DFT results

When ZrCe₂O₆ in P3̄m1 (ε_biax = +1.6% in the (0001) plane, all other strains zero) is calculated with revPBE, the theoretical band gap is 1.68 eV.
When GeSi₇ in Cm is calculated with PBE (remark: doubtful: it includes the strain energy of another functional's geometry), the heat of formation is 0.03 eV per atom.